Calculated properties

| formula | system | theory | remark | result |
|---|---|---|---|---|
| clean germanium (100) surface with p(2×2) ordering of buckled dimers | SiH2Cl2 adsorbed, 1.28 nm² supercell | transition-state theory on r2SCAN+rVV10 | - | Arrhenius activation energy of molecular desorption at 250 °C 0.41 eV; log10 of the prefactor of molecular desorption in s⁻¹ at 250 °C 16.0; base-10 logarithm of the rate constant for desorption of the intact molecule in s⁻¹ at 150 °C 11.1; base-10 logarithm of the rate constant for desorption of the intact molecule in s⁻¹ at 250 °C 12.1; base-10 logarithm of the rate constant for desorption of the intact molecule in s⁻¹ at 350 °C 12.7; base-10 logarithm of the rate constant for desorption of the intact molecule in s⁻¹ at 450 °C 13.1 |
| amorphous SiO2 surface bearing 4.1 OH groups per nm² | dichlorobis(cyclopentadienyl)hafnium adsorbed, 1.45 nm² supercell | transition-state theory on optB88-vdW//r2SCAN+rVV10 | not checked against measurements; one patch of a glass that a learned potential made; the reference surface relaxed to a lower form; the slab has a lower form | Arrhenius activation energy of molecular desorption at 250 °C 1.46 eV; base-10 logarithm of the rate constant for desorption of the intact molecule in s⁻¹ at 150 °C 1.0; base-10 logarithm of the rate constant for desorption of the intact molecule in s⁻¹ at 250 °C 4.3; base-10 logarithm of the rate constant for desorption of the intact molecule in s⁻¹ at 350 °C 6.6; base-10 logarithm of the rate constant for desorption of the intact molecule in s⁻¹ at 450 °C 8.2 |
| amorphous Si3N4 with 4.3 NH2 and 4.3 NH per nm² | bis(ethylcyclopentadienyl)ruthenium adsorbed on a full inhibitor layer of butanoic acid (bound by nPrCOOH + NH2* → C4H7O2* + NH3; 4.3 per nm²), less one molecule per cell,, 1.16 nm² cell | transition-state theory on r2SCAN+rVV10 | not checked against measurements; one patch of a glass that a learned potential made; the slab has a lower form; with estimated vibrations | Arrhenius activation energy of molecular desorption at 250 °C 0.67 eV; log10 of the prefactor of molecular desorption in s⁻¹ at 250 °C 18.2; base-10 logarithm of the rate constant for desorption of the intact molecule in s⁻¹ at 150 °C 10.2; base-10 logarithm of the rate constant for desorption of the intact molecule in s⁻¹ at 250 °C 11.8; base-10 logarithm of the rate constant for desorption of the intact molecule in s⁻¹ at 350 °C 12.8 |
| amorphous Al2O3 surface bearing 7.2 OH groups per nm² | MoF6 adsorbed on a full inhibitor layer of (dimethylamino)trimethylsilane (bound by SiMe3(NMe2) + H* → SiC3H9* + C2H7N; 2.7 per nm²), 1.11 nm² supercell | transition-state theory on r2SCAN+rVV10 | not checked against measurements; one patch of a glass that a learned potential made; the slab has a lower form; with estimated vibrations | Arrhenius activation energy of molecular desorption at 400 °C 0.39 eV; log10 of the prefactor of molecular desorption in s⁻¹ at 400 °C 15.3; base-10 logarithm of the rate constant for desorption of the intact molecule in s⁻¹ at 250 °C 11.5; base-10 logarithm of the rate constant for desorption of the intact molecule in s⁻¹ at 400 °C 12.4; base-10 logarithm of the rate constant for desorption of the intact molecule in s⁻¹ at 550 °C 12.9 |
| amorphous HfO2 surface bearing 6.7 OH groups per nm² | tetrakis(tert-butoxo)hafnium adsorbed on a full inhibitor layer of (dimethylamino)trimethylsilane (bound by SiMe3(NMe2) + H* → SiC3H9* + C2H7N; 2.5 per nm²), less one molecule per cell,, 1.19 nm² supercell | transition-state theory on HSE06-D3(BJ)//r2SCAN+rVV10 | not checked against measurements; crowded by its periodic images; one patch of a glass that a learned potential made; with estimated vibrations | Arrhenius activation energy of molecular desorption at 250 °C 1.34 eV; base-10 logarithm of the rate constant for desorption of the intact molecule in s⁻¹ at 150 °C 4.8; base-10 logarithm of the rate constant for desorption of the intact molecule in s⁻¹ at 250 °C 7.9; base-10 logarithm of the rate constant for desorption of the intact molecule in s⁻¹ at 350 °C 9.9 |
| W(110) (clean surface) | tricarbonyl(trimethylenemethane)ruthenium adsorbed on a full inhibitor layer of (dimethylamino)trimethylsilane (bound by SiMe3(NMe2) → SiC5H14N* + ½ H2; 2.0 per nm²), less one molecule per cell,, 1.48 nm² supercell | transition-state theory on optB88-vdW//r2SCAN+rVV10 | not checked against measurements; with estimated vibrations | Arrhenius activation energy of molecular desorption at 250 °C 4.82 eV; base-10 logarithm of the rate constant for desorption of the intact molecule in s⁻¹ at 150 °C -37.1; base-10 logarithm of the rate constant for desorption of the intact molecule in s⁻¹ at 250 °C -26.1; base-10 logarithm of the rate constant for desorption of the intact molecule in s⁻¹ at 350 °C -18.7 |
| amorphous WO3, OH coverage 4.1 nm⁻² (native WOx model) | MoCl5 adsorbed on a full inhibitor layer of butylphosphonic acid (bound by BuPO3H2 + OH* → PC4H10O3* + H2O; 1.4 per nm²), 1.46 nm² supercell | transition-state theory on rev-vdW-DF2//r2SCAN+rVV10 | not checked against measurements; one patch of a glass that a learned potential made; with estimated vibrations | Arrhenius activation energy of molecular desorption at 400 °C 0.62 eV; base-10 logarithm of the rate constant for desorption of the intact molecule in s⁻¹ at 250 °C 11.2; base-10 logarithm of the rate constant for desorption of the intact molecule in s⁻¹ at 400 °C 12.6 |
| bare Ru(0001) | phenol adsorbed, 1.01 nm² cell | transition-state theory on rev-vdW-DF2//r2SCAN+rVV10 | this method missed its lab check on desorption | Arrhenius activation energy of molecular desorption at 250 °C 2.48 eV; base-10 logarithm of the rate constant for desorption of the intact molecule in s⁻¹ at 150 °C -11.1; base-10 logarithm of the rate constant for desorption of the intact molecule in s⁻¹ at 250 °C -5.5; base-10 logarithm of the rate constant for desorption of the intact molecule in s⁻¹ at 350 °C -1.6; base-10 logarithm of the rate constant for desorption of the intact molecule in s⁻¹ at 450 °C 1.1 |
| Mo(110) (clean surface) | (ethylcyclopentadienyl)(pyrrolyl)ruthenium adsorbed, 1.12 nm² supercell | transition-state theory on r2SCAN+rVV10 | the adsorbed molecule has a nearly broken bond | Arrhenius activation energy of molecular desorption at 250 °C 4.55 eV; log10 of the prefactor of molecular desorption in s⁻¹ at 250 °C 18.1; base-10 logarithm of the rate constant for desorption of the intact molecule in s⁻¹ at 150 °C -36.1; base-10 logarithm of the rate constant for desorption of the intact molecule in s⁻¹ at 250 °C -25.7; base-10 logarithm of the rate constant for desorption of the intact molecule in s⁻¹ at 350 °C -18.7; base-10 logarithm of the rate constant for desorption of the intact molecule in s⁻¹ at 450 °C -13.6 |
| bare TiN(100) slab | bis(cyclopentadienyl)ruthenium adsorbed on a full inhibitor layer of aniline (bound by aniline → C6H6N* + ½ H2; 4.5 per nm²), 1.78 nm² supercell | transition-state theory on r2SCAN+rVV10 | not checked against measurements; its electronic state is in doubt; with estimated vibrations | Arrhenius activation energy of molecular desorption at 250 °C 0.45 eV; log10 of the prefactor of molecular desorption in s⁻¹ at 250 °C 16.3; base-10 logarithm of the rate constant for desorption of the intact molecule in s⁻¹ at 150 °C 10.9; base-10 logarithm of the rate constant for desorption of the intact molecule in s⁻¹ at 250 °C 12.0; base-10 logarithm of the rate constant for desorption of the intact molecule in s⁻¹ at 350 °C 12.6 |
| amorphous TiO2 surface bearing 4.1 OH groups per nm² | acetylacetone (enol) adsorbed, 1.46 nm² supercell | transition-state theory on r2SCAN+rVV10 | not checked against measurements; one patch of a glass that a learned potential made | Arrhenius activation energy of molecular desorption at 250 °C 1.15 eV; log10 of the prefactor of molecular desorption in s⁻¹ at 250 °C 18.5; base-10 logarithm of the rate constant for desorption of the intact molecule in s⁻¹ at 150 °C 4.7; base-10 logarithm of the rate constant for desorption of the intact molecule in s⁻¹ at 250 °C 7.4; base-10 logarithm of the rate constant for desorption of the intact molecule in s⁻¹ at 350 °C 9.1; base-10 logarithm of the rate constant for desorption of the intact molecule in s⁻¹ at 450 °C 10.4 |